When a free pair of neutral nickel and thallium atoms (lowest-energy state found, with respect to the isolated atoms) is calculated with scalar-relativistic PBE0 (remark: not checked against measurements), the V(r = 0.8 Å) is 478.5 eV and the V(r = 0.9 Å) is 294.0 eV.
We ran LAK ΔSCF on r²SCAN geometries on an In atom (with a share of the trapped electrons; neighbours O at 2.09, 2.13, 2.31 and 2.32 Å; nearest metal Zn at 2.60 Å; 4.65 Å from the defect) at interstitial H (charge -1; as a hydroxyl; nearest metals Zn at 2.4 Å, Zn at 2.5 Å, Zn at 2.6 Å, Ga at 2.6 Å and Zn at 3.0 Å) in amorphous InGaZnO_x (In/Ga/Zn molar ratio 1/3/6) (remark: not checked against measurements; a learned potential made the glass; metals trap two of the electrons, and in HSE06 such forms are almost never as stable as charge +1; includes a lasting rearrangement of the glass; without the cell's charged background, about 0.2 eV higher per unit of positive charge) and found that its indium 3d core-level binding energy minus its mean value in the film without defects is -0.71 eV.
When the loss of one H atom from adsorbed Rh(CH₂CHCH₂)(CO)₂ to the Rh(211) surface, leaving Rh(CH₂CHCH)(CO)₂* and H* is calculated with rev-vdW-DF2 (remark: this method puts whole depositions too far uphill), the reaction energy for separately adsorbed reactants and products is -0.11 eV.
We ran LAK on r²SCAN geometries on an O atom (bonded to 3 Ga; 2.71 Å from the defect) at an O vacancy (charge 0; the missing O was bonded to 3 Ga; nearest metals Ga at 1.5 Å, Ga at 1.7 Å, Ga at 2.7 Å, Zn at 3.1 Å and Zn at 3.2 Å) in amorphous Ga-Zn oxide (Ga:Zn = 1:1) (remark: such values missed their lab check; a learned potential made the glass) and found that its oxygen-17 quadrupolar coupling C_Q is 4.35 MHz.
When a full inhibitor layer of phenol (bound by phenol → C6H5O* + ½ H2) on bare Ru(0001) (1.57 nm² cell, 2.5 molecules per nm²) is calculated with r²SCAN+rVV10 (remark: this method missed its lab check on layers' densities and losses), the total reaction energy of the layer divided by its number of molecules is -2.84 eV and the energy change on re-adsorption of the most loosely bound inhibitor molecule is -2.24 eV.
We ran DFT-HSE06 on substitutional magnesium on the aluminum site (Mg_Al) in YAl₃N₄ (Cm) (alloy with ordered site occupancy, 2a crystallographic site with 4 adjacent nitrogen atoms, 1.95 Å away on average, μi set to the energy per atom of each pure element) (remark: not checked against measurements) and found that its ΔHf (EF = E_VBM + Eg/2) is 1.55 eV, its defect charge state q (EF at midgap) is -1 e, its E_f(q = +1, EF = E_VBM) is 1.72 eV and its E_f(q = -1, EF = E_VBM) is 3.42 eV.
We ran ωB97X-D3(BJ) on gaseous GaF2 (name: gallium difluoride) and found that its vibrational zero-point energy is 0.094 eV.
When HI adsorbed at the bare (101) facet of anatase-phase TiO₂ (coverage 0.86 × 10¹⁴ cm⁻², molecular state) is calculated with ωB97M-V//r²SCAN+rVV10 (remark: not checked against measurements; at best metastable, as a reacted form is lower in r2SCAN+rVV10), the adsorbate binding energy Eb (more negative = stronger binding) is -0.47 eV.